Calculated properties

Calculations on In3GaP3Sb (R3m) with HSE06 yield a volume per atom of 26.4 Å^3/atom.
With RPA@r2SCAN, we obtain for rhombohedral LaGaO3 (R-3c) a formation energy of -2.97 eV per atom.
With PET-MAD-S 1.6 (machine-learned potential), we obtain for the Sc-Hf-Ir compound Sc2HfIr2 (P-3m1) (+0.75% axial strain in the [11-20] direction) a lowest zone-center optical phonon frequency (negative if imaginary) of 115.8 cm-1.
With HSE06, we obtain for the Ti-Zn-Ga compound Ti2ZnGa (P4/mmm) a mean density of states in a window of roughly ±0.2 eV centred on EF of 0.598 states/eV per atom, a mean Fermi velocity ⟨vF⟩ of 4.589 10⁵ m/s, a Hill-averaged shear modulus GH of 59.78 GPa, a Hill-averaged Young's modulus of 153.8 GPa, a C11 of 169.2 GPa and a C12 of 99.54 GPa.
Calculations on the scandium aluminum gallium nitride Sc3Al2GaN6 (P3m1) with PET-MAD-S 1.6 (machine-learned potential) yield a formation energy of -1.54 eV per atom.
Calculations on the rubidium indium thallium selenide RbIn2TlSe4 (P-6m2) (+2% equibiaxial strain in (10-10), other strain components zero) with r2SCAN yield a lowest zone-center optical phonon frequency (negative if imaginary) of 28.91 cm-1, an orientationally averaged electronic relative permittivity εr,∞ of 7.558 and a directionally averaged long-wavelength refractive index of 2.749.
With rev-vdW-DF2, we obtain for the Ba-Mg-In compound Ba2MgIn3 (Cm) (under an applied pressure of 2 GPa) a volume per atom of 31.5 Å^3/atom.
With r2SCAN, we obtain for the scandium indium yttrium nitride Sc2InYN4 (P2/m) a formation energy of -1.52 eV per atom.